At the r2SCAN+rVV10 level, a surface Hf atom (bonded to 4 O and 3 F; 2.7 Å below the adsorbate-free surface's top heavy atom) beside intact adsorbed SiMe3Cl on fluorinated monoclinic HfO2(-111), with 18.3 F per nm² (coverage 0.76 per nm²) (remark: the surface is metastable, as it has a lower form; a bond of the surface opens) shows a Hf-O bond length (min) of 1.99 Å, a longest Hf-O bond distance of 2.14 Å, a Hf-F bond length (min) of 2.06 Å and a longest Hf-F bond distance of 2.24 Å. According to r2SCAN+rVV10, a Hf atom (in C4H12HfO4; bonded to 4 O, and to Ge of the surface) of reacted Hf(OMe)4 (inserted into a surface Ge-Si bond) on (100)-oriented Si₀.₅Ge₀.₅ in the 2×1 dimer reconstruction with one chemisorbed H at every dimer atom (coverage 0.82 per nm²) (remark: one random arrangement of the alloy; other products may be lower) has a Hf-O bond length (min) of 1.90 Å, a longest Hf-O bond distance of 2.29 Å, an interatomic distance of the Hf-Ge bond (adsorbate to substrate) of 2.79 Å and a vertical distance above the highest heavy atom of the adsorbate-free surface of 2.6 Å.